At the LDA level, W2MoSe6 (P-6m2) (at 1 GPa) shows a calculated E<sub>g</sub> of 0.88 eV.